DFT results

Q: What does PET-OMat-S (machine-learned potential) give for IrNiSi in P4/nmm?
A: The Voigt–Reuss–Hill shear modulus is 74.01 GPa, the E_Hill is 199.6 GPa, the elastic stiffness c11 is 255.2 GPa, the elastic stiffness c12 is 188.0 GPa, the elastic stiffness c13 is 186.9 GPa and the elastic stiffness c33 is 372.2 GPa.

Q: What does GFN1-xTB (tight binding) give for ordered Sn₀.₃₇₅Si₀.₆₂₅ in P3m1?
A: The Voigt–Reuss–Hill shear modulus is 17.65 GPa, the E_Hill is 48.04 GPa, the elastic stiffness c11 is 77.89 GPa, the elastic stiffness c12 is 32.50 GPa, the elastic stiffness c13 is 48.94 GPa and the elastic stiffness c33 is 127.5 GPa.

Q: What does PBEsol give for SrMg2Ag4 in I4/mmm?
A: The Voigt–Reuss–Hill shear modulus is 23.96 GPa, the E_Hill is 63.48 GPa, the elastic stiffness c11 is 102.8 GPa, the elastic stiffness c12 is 54.03 GPa, the elastic stiffness c13 is 31.17 GPa and the elastic stiffness c33 is 106.4 GPa.

Task: estimate the SevenNet-0 (machine-learned potential) result for Fe₄GaGeMn₂ in Amm2.
Answer: Voigt–Reuss–Hill shear modulus 40.09 GPa, E_Hill 105.1 GPa, maximum phonon frequency at Γ (simulation cell) 246.8 cm^-1, isotropic Poisson ratio (VRH) 0.311, polycrystalline longitudinal elastic wave velocity vl 4.215 km s⁻¹ and speed of sound (shear waves, polycrystal) 2.206 km s⁻¹

Q: What does PET-MAD-S 1.6 (machine-learned potential) give for Cs₂H₆NaSc in Fm3̄m?
A: The Voigt–Reuss–Hill shear modulus is 15.76 GPa, the E_Hill is 37.44 GPa, the elastic stiffness c11 is 34.35 GPa, the elastic stiffness c12 is 12.82 GPa, the elastic stiffness c44 is 20.34 GPa and the isotropic Poisson ratio (VRH) is 0.188.

Q: What does PET-OMat-S (machine-learned potential) give for Cu₄Ni₂Pt in P1̄?
A: The Voigt–Reuss–Hill shear modulus is 61.56 GPa, the E_Hill is 165.1 GPa, the maximum phonon frequency at Γ (simulation cell) is 239.5 cm^-1, the alloy formation enthalpy from the R3̄ parent compounds PtNi₆ and PtCu₆ is 14.86 meV/atom, the isotropic Poisson ratio (VRH) is 0.341 and the polycrystalline longitudinal elastic wave velocity vl is 4.788 km s⁻¹.

Task: estimate the r2SCAN result for ordered HgS₀.₂₅Se₀.₇₅ in Amm2.
Answer: Voigt–Reuss–Hill shear modulus 13.45 GPa, E_Hill 37.13 GPa, isotropic Poisson ratio (VRH) 0.380, polycrystalline longitudinal elastic wave velocity vl 3.002 km s⁻¹, speed of sound (shear waves, polycrystal) 1.319 km s⁻¹ and ΘD (elastic) 144.7 K

Q: What does PET-MAD-S 1.6+D3(BJ) (machine-learned potential) give for Cl₂Sc₂SeTe in C2/c?
A: The Voigt–Reuss–Hill shear modulus is 13.69 GPa, the E_Hill is 35.22 GPa, the maximum phonon frequency at Γ (simulation cell) is 312.8 cm^-1, the alloy formation enthalpy from the Pmmn parent compounds ScSeCl and ScTeCl is 7.066 meV/atom and the isotropic Poisson ratio (VRH) is 0.287.

Task: estimate the PBEsol result for Ca₂InLaS₃Se in Pm.
Answer: Voigt–Reuss–Hill shear modulus 23.89 GPa, E_Hill 61.93 GPa, maximum phonon frequency at Γ (simulation cell) 244.3 cm^-1, alloy formation enthalpy from the P2/m parent compounds Ca₂LaInSe₄ and Ca₂LaInS₄ 0.330 meV/atom, isotropic Poisson ratio (VRH) 0.296 and polycrystalline longitudinal elastic wave velocity vl 4.433 km s⁻¹

Task: estimate the MACE-MPA-0 (machine-learned potential) result for NiPd₂Sc in P4/mmm.
Answer: Voigt–Reuss–Hill shear modulus 63.37 GPa, E_Hill 165.0 GPa, elastic stiffness c11 207.6 GPa, elastic stiffness c12 108.0 GPa, elastic stiffness c13 108.0 GPa and elastic stiffness c33 185.6 GPa

Task: estimate the HSE06 result for Ba2CuSi2O7 in P-421m.
Answer: Voigt–Reuss–Hill shear modulus 43.75 GPa, E_Hill 113.2 GPa, elastic stiffness c11 166.8 GPa, elastic stiffness c12 72.09 GPa, elastic stiffness c13 58.97 GPa and elastic stiffness c33 123.3 GPa

Q: What does SevenNet-0 (machine-learned potential) give for CsRbTe in P4/nmm?
A: The Voigt–Reuss–Hill shear modulus is 4.26 GPa, the E_Hill is 11.17 GPa, the elastic stiffness c11 is 15.24 GPa, the elastic stiffness c12 is 8.10 GPa, the elastic stiffness c13 is 5.97 GPa and the elastic stiffness c33 is 17.62 GPa.

Q: What does PET-OMat-S (machine-learned potential) give for CoFeMnNi in P3m1?
A: The Voigt–Reuss–Hill shear modulus is 118.4 GPa, the E_Hill is 280.6 GPa, the elastic stiffness c11 is 340.2 GPa, the elastic stiffness c12 is 91.65 GPa, the elastic stiffness c13 is 34.95 GPa and the elastic stiffness c33 is 337.3 GPa.
As measured, CoFeMnNi (Fm-3m) has a shear modulus of 77 GPa (polycrystal).

Q: What does PET-OMat-S+D3(BJ) (machine-learned potential) give for CaCl₂SSr in P2/m?
A: The Voigt–Reuss–Hill shear modulus is 14.19 GPa, the E_Hill is 35.87 GPa, the maximum phonon frequency at Γ (simulation cell) is 262.0 cm^-1, the alloy formation enthalpy from the R3̄m parent compounds Ca₂SCl₂ and Sr₂SCl₂ is 7.915 meV/atom and the isotropic Poisson ratio (VRH) is 0.264.

Q: What does PBEsol give for BaBiI₆Li in P312?
A: The Voigt–Reuss–Hill shear modulus is 5.81 GPa, the E_Hill is 15.72 GPa, the elastic stiffness c11 is 28.12 GPa, the elastic stiffness c12 is 15.71 GPa, the elastic stiffness c13 is 13.94 GPa and the elastic stiffness c33 is 20.65 GPa.

Q: What does MACE-MPA-0 (machine-learned potential) give for Hf₃N₇Ti₄ in R3m?
A: The Voigt–Reuss–Hill shear modulus is 147.2 GPa, the E_Hill is 371.9 GPa, the elastic stiffness c11 is 454.8 GPa, the elastic stiffness c12 is 159.3 GPa, the elastic stiffness c13 is 174.7 GPa and the elastic stiffness c33 is 433.2 GPa.

Task: estimate the PET-OMAD-S (machine-learned potential) result for Ti3Nb3Ta2C6 in Pm.
Answer: Voigt–Reuss–Hill shear modulus 126.7 GPa, E_Hill 322.4 GPa, maximum phonon frequency at Γ (simulation cell) 742.6 cm^-1, alloy formation enthalpy from the Cmcm parent compounds Ti₃TaC₃ and Nb₃TaC₃ -19.00 meV/atom, isotropic Poisson ratio (VRH) 0.273 and polycrystalline longitudinal elastic wave velocity vl 6.886 km s⁻¹

Q: What does MACE-MPA-0 (machine-learned potential) give for ordered Ba₁.₅Sr₀.₅CuSi₂O₇ in Cm?
A: The Voigt–Reuss–Hill shear modulus is 37.24 GPa, the E_Hill is 96.76 GPa, the maximum phonon frequency at Γ (simulation cell) is 931.3 cm^-1, the alloy formation enthalpy from the P4̄21m parent compounds Ba₂CuSi₂O₇ and Sr₂CuSi₂O₇ is -0.857 meV/atom, the isotropic Poisson ratio (VRH) is 0.299 and the polycrystalline longitudinal elastic wave velocity vl is 5.491 km s⁻¹.

Task: estimate the PET-MAD-S 1.6 (machine-learned potential) result for Mg3Zn2CdSe3Te3 in Cm.
Answer: Voigt–Reuss–Hill shear modulus 18.31 GPa, E_Hill 48.49 GPa, maximum phonon frequency at Γ (simulation cell) 272.1 cm^-1, alloy formation enthalpy from the R3m parent compounds MgCdSeTe and MgZnSeTe -2.000 meV/atom, isotropic Poisson ratio (VRH) 0.324 and polycrystalline longitudinal elastic wave velocity vl 3.944 km s⁻¹

Q: What does PET-OMAD-S (machine-learned potential) give for ordered Cd₀.₈Hg₀.₂S₀.₂Te₀.₈ in R3m?
A: The Voigt–Reuss–Hill shear modulus is 13.58 GPa, the E_Hill is 36.82 GPa, the elastic stiffness c11 is 64.16 GPa, the elastic stiffness c12 is 32.37 GPa, the elastic stiffness c13 is 29.66 GPa and the elastic stiffness c33 is 72.21 GPa.

Q: What does PBEsol give for Al₂SeTe₃Zn in P1?
A: The Voigt–Reuss–Hill shear modulus is 21.53 GPa, the E_Hill is 53.77 GPa and the isotropic Poisson ratio (VRH) is 0.249.

Q: What does PET-OMAD-S (machine-learned potential) give for N₃RuTa₂ in P6̄2m?
A: The Voigt–Reuss–Hill shear modulus is 129.6 GPa, the E_Hill is 342.6 GPa, the elastic stiffness c11 is 464.7 GPa, the elastic stiffness c12 is 287.1 GPa, the elastic stiffness c13 is 167.1 GPa and the elastic stiffness c33 is 720.8 GPa.

Q: What does MACE-MPA-0 (machine-learned potential) give for In2CoNiSb2 in R3m?
A: The Voigt–Reuss–Hill shear modulus is 35.21 GPa, the E_Hill is 91.38 GPa, the elastic stiffness c11 is 120.8 GPa, the elastic stiffness c12 is 51.15 GPa, the elastic stiffness c13 is 55.10 GPa and the elastic stiffness c33 is 113.5 GPa.

Task: estimate the SevenNet-l3i5 (machine-learned potential) result for FePt₄ in I4/m.
Answer: Voigt–Reuss–Hill shear modulus 40.19 GPa, E_Hill 114.0 GPa, elastic stiffness c11 278.4 GPa, elastic stiffness c12 201.4 GPa, elastic stiffness c13 212.3 GPa and elastic stiffness c33 302.9 GPa